DFT results

Within r2SCAN with the coupling to phonons, ScBe2P2 [No. 164] is found to have an electronic heat capacity coefficient γel (r2SCAN functional) of 4.78 mJ/(mol K²).